First-principles data

[r²SCAN+U] IrMn2Ba3O9 in R-3m, rhombohedral: mean on-site interatomic force constant (IFC) for Ba = 91 N/m, mean on-site interatomic force constant (IFC) for Mn = 351 N/m, mean on-site interatomic force constant (IFC) for Ir = 610 N/m, mean on-site interatomic force constant (IFC) for O = 168 N/m
[r²SCAN+SOC] Pd3Si in Pnma (remark: The undoped crystal's own electrons and holes change the coefficient by 10 μV/K or more up to 10²¹ per cm³ at 300 K, up to 10²¹ at 600 K and up to 10²¹ at 900 K, and the second set's often at heavier doping and lower temperature too. Those values, of which some even have their sign reversed, hang on the overlap, and on giving electrons and holes the same relaxation time): 300 K intrinsic carrier concentration = 9.6e+20 per cm³, 600 K intrinsic carrier concentration = 1.1e+21 per cm³, 900 K intrinsic carrier concentration = 1.3e+21 per cm³
[DFT (r2SCAN)] LuHCl in R-3m, rhombohedral: (1/ρ)(dρ/dT) at 300 K = 0.37 % per K, resistivity ρ at T = 77 K = 17 micro-ohm cm, ρ_wire (8 nm, 300 K, best of three axes) = 110 micro-ohm cm, current-weighted MFP at 300 K = 11 nm, Drude relaxation time at 300 K = 22 fs, Wiedemann–Franz estimate of κ_e at T = 300 K = 7.8 W/(m·K)
[r²SCAN+U] MgFeCrO4 in Imma, at 600 K: lattice thermal conductivity along the a axis = 13 W/(m·K), κ_L,b = 15 W/(m·K), LTC along the c-axis = 13 W/(m·K)
[r²SCAN+rVV10] MgPTe3 in C2/m, monoclinic (remark: without LO-TO splitting): highest-frequency Γ mode without LO–TO splitting = 416 cm-1
[r²SCAN+rVV10] TaCuK2Se4 in Fddd, orthorhombic: single-axis rms displacement u_rms (K, 0 K) = 0.071 Å, single-axis rms displacement u_rms (Cu, 0 K) = 0.054 Å, single-axis rms displacement u_rms (Ta, 0 K) = 0.034 Å, single-axis rms displacement u_rms (Se, 0 K) = 0.050 Å
[HSE06+SOC] SrPS4 in P-1, triclinic, hole carriers: 600 K Seebeck coefficient when doped to 1e+18 carriers per cubic centimeter = 594 μV K⁻¹, 600 K Seebeck coefficient when doped to 1e+19 carriers per cubic centimeter = 397 μV K⁻¹, 600 K Seebeck coefficient when doped to 1e+20 carriers per cubic centimeter = 212 μV K⁻¹, 600 K Seebeck coefficient when doped to 1e+21 carriers per cubic centimeter = 73 μV K⁻¹
[DFT (r2SCAN)] In4Pt4Dy in P63/mmc, hexagonal: high-energy cut-off of the phonon spectrum = 23 meV